amorphous La0.8Al0.2O1.5 on Ge by dielectric-dependent PBE0 (remark: a learned potential made the glass; this method failed its lab check) → calculated E_g (insulator) 5.487 eV
Pb gate electrode on amorphous HfSiO₄ by r2SCAN with HSE06 band edges (remark: a learned potential made the glass; doubtful) → E_F − E_v at the interface 4.565 eV
Al₀.₂₅Ga₀.₇₅As₀.₅P₀.₅/Ge heterojunction grown on Ge(110) by HSE06+SOC → valence band offset (Al₀.₂₅Ga₀.₇₅As₀.₅P₀.₅ relative to Ge) -0.913 eV, calculated band gap E_g of Al₀.₂₅Ga₀.₇₅As₀.₅P₀.₅ 1.917 eV, calculated band gap E_g of Ge 0.716 eV
BaSnO3/LaLuO3 on BaSnO3(001) by a dielectric-dependent hybrid+SOC (remark: this method failed a lab check: barrier for electrons) → conduction band offset (LaLuO₃ relative to BaSnO₃) 4.456 eV
W on H-terminated diamond(110) by r2SCAN with HSE06 band edges (remark: this method failed its lab check) → E_c − E_F at the interface 4.89 eV, E_F − E_v at the interface 0.40 eV
Pm3̄m ThTe(100)/P4/nmm WO₃(001) interface by r2SCAN+rVV10 (remark: this method failed a lab check: work of separation) → interfacial work of separation 4.24 J m-2
Fd3̄m La₂Zr₂O₇(110)/F4̄3m GaN(110) interface by r2SCAN+rVV10 → interfacial work of separation 1.01 J m-2, shortest interfacial contact distance 1.89 Å, dipole potential step across the interface -1.27 eV
P3₁21 GeO₂(101̄0)/I4₁22 CdAs₂(110) interface by r2SCAN+rVV10 → interfacial work of separation 1.31 J m-2, shortest interfacial contact distance 1.79 Å, dipole potential step across the interface 1.98 eV
I4/mmm Sr₂TiO₄(001)/Cmcm AgCuS(010) interface by r2SCAN+rVV10 → interfacial work of separation 0.61 J m-2, shortest interfacial contact distance 2.17 Å, dipole potential step across the interface -2.43 eV
GaSb/In0.5Al0.0625Ga0.4375Sb on GaSb(001) by HSE06+SOC → conduction band offset (In₀.₅Al₀.₀₆₂₅Ga₀.₄₃₇₅Sb relative to GaSb) -0.065 eV, valence band offset (GaSb relative to In₀.₅Al₀.₀₆₂₅Ga₀.₄₃₇₅Sb) -0.128 eV, calculated band gap E_g of GaSb 0.589 eV, calculated band gap E_g of In₀.₅Al₀.₀₆₂₅Ga₀.₄₃₇₅Sb 0.396 eV
F-43m CdTe(110) on R-3 CaPtF6(01-12) by r2SCAN+rVV10 with HSE06 band edges → valence band offset (CdTe relative to CaPtF₆) 3.73 eV, conduction band offset (CdTe relative to CaPtF₆) 0.37 eV
P4/mmm TiAl(110)/Cc Ga₂Se₃(010) interface by r2SCAN+rVV10 → shortest interfacial contact distance 2.54 Å, dipole potential step across the interface -0.33 eV